{"formula": "C6H9TlF3NO", "sg": "P21/c", "xc": "rVV10", "calculated Eg (direct) [eV]": 3.301}
{"formula": "PtSn2TiSe8", "sg": "P2/m", "xc": "HSE06+D3", "average volume per atom [A^3/atom]": 25}